First-principles data

* TiPtZnAl (F-43m): r²SCAN formation enthalpy -0.69 eV atom⁻¹